1. anatase (TiO₂), substitutional Co on the Ti site, total spin moment of 2 μB in the +1 charge state and 1 μB in the 0 charge state: HSE06 (remark: the same atoms are lower as another defect; such values missed their lab check) effective phonon energy ħΩ in charge state +1, along the +1/0 configuration coordinate 33 meV, lattice relaxation energy in charge state 0, starting from the relaxed structure of charge state +1 1.13 eV, Huang–Rhys factor S for relaxation in charge state 0 from the geometry of charge state +1 22, effective phonon energy ħΩ in charge state 0, along the +1/0 configuration coordinate 45 meV